Simulation summary

Task: estimate the PBE result for the (101) facet of Cu4K3Se4 (space group P2/m, monoclinic).
Answer: work function 3.8 eV

Task: estimate the RPBE result for the (001) facet of NiGdBC (space group P4/nmm, tetragonal).
Answer: adsorption energy of N by RPBE -0.38 eV, adsorption energy of O by RPBE -0.41 eV and adsorption energy of N less that of O by RPBE 0.03 eV